First-principles data

Crystal  Space group  System  Method  Result
Sr₂PdZnAl₆  R3̄, #148  In substitutional on Al, 1 in 24  DFT (r2SCAN)  DOS within ~0.4 eV of E_F 0.260 states/eV per atom
Al₄CN₂O  I4̄2m, #121  neutral missing N atom, 40-atom cell  DFT (r2SCAN)  average outward breathing displacement of the defect's nearest neighbours 0.001 Å; maximum host-atom displacement Δr_max 0.050 Å